F occupying the oxygen site in amorphous 5:1:3 In-Ga-Zn oxide (in place of an O atom that was bonded to two Zn (1.90, 2.10 Å) and two In (2.11, 2.15 Å)) was studied in HSE06 hybrid DFT (remark: a learned potential made the glass; not checked against measurements; one site in one model), where its (1-/1+) CTL below the CBM equals -1.39 eV.

A Ga atom (bonded to 4 O; 3.91 Å from the defect) at an O vacancy holding one H (charge +1; as H on metal; the missing O was bonded to 1 In, 1 Ga and 2 Zn; nearest metals Ga at 1.7 Å, In at 2.2 Å, Zn at 2.9 Å, Zn at 3.0 Å and Zn at 3.0 Å) in a-InGaZnO (In:Ga:Zn = 3:1:2) was studied in LAK on r2SCAN geometries (remark: such values missed their lab check; a learned potential made the glass; includes a lasting rearrangement of the glass), where its ⁷¹Ga quadrupolar coupling constant C_Q equals 15.9 MHz.

A boron interstitial (B_i) in diamond cubic silicon (net spin moment: 1 μB for charge 0, 0 μB for charge -1) was studied in r2SCAN meta-GGA (remark: one charge is never the lowest (negative U); such energies were too low in their lab check), where its vertical photoionization energy for electron emission from charge state -1 equals 0.40 eV, its vertical optical emission energy, defect to valence band, charge -1 before capture equals 0.37 eV and its vertical absorption energy for exciting a valence band electron to the defect at charge 0 equals 0.77 eV.

gaseous AlF2I (name: difluoroiodoaluminium) was studied in ωB97X-D3(BJ), where its central atom–ligand distance d(Al–F) equals 1.639 angstrom, its Al-I internuclear distance equals 2.412 angstrom, its angle between two Al–F bonds equals 118 degrees and its ∠F–Al–I equals 121 degrees.

An O atom (in a molecule with no bond to the surface; bonded to C; accepting 2 H bonds from O) of intact adsorbed hexafluoroacetylacetone (enol) on a-SiO2 (4.1 OH/nm²) (0.69 nm⁻² coverage) was studied in HSE06 ΔSCF on r2SCAN+rVV10 geometries (remark: not checked against measurements; one small patch, and a learned potential made the glass; the surface is metastable, as it has a lower form), where its core-level O 1s binding-energy shift (relative to O bonded to C in gaseous Hhfac) equals -0.47 eV.

Within LAK on r2SCAN geometries, an O atom (bonded to 1 Ga and 2 Zn at 1.84 to 1.92 Å) in amorphous gallium zinc oxide with an atomic Ga:Zn ratio of 1:2 (melt-quench model no. 1, without defects) (remark: such values missed their lab check; a learned potential made the glass) is found to have a nuclear quadrupole coupling constant C_Q of ¹⁷O of 3.44 MHz.

Within HSE06 hybrid DFT, nickel substituting for aluminum (Ni_Al) in zinc blende aluminum arsenide in F-43m (remark: this method missed its lab check) is found to have a highest thermodynamically stable charge state of 0.00 e.

Within HSE06 on r2SCAN geometries, an O atom (bonded to 4 Ga; to 3 Ga without the defect; 3.76 Å from the defect) at interstitial H (charge -1; as a hydroxyl; nearest metals Ga at 2.2 Å, Ga at 2.7 Å, Ga at 3.0 Å, Ga at 3.2 Å and Ga at 3.3 Å) in amorphous Ga2O3 (remark: such values missed their lab check; a learned potential made the glass; metals trap two of the electrons, and in HSE06 such forms are almost never as stable as charge +1; includes a lasting rearrangement of the glass) is found to have a nuclear quadrupole coupling constant C_Q of ¹⁷O of -4.03 MHz.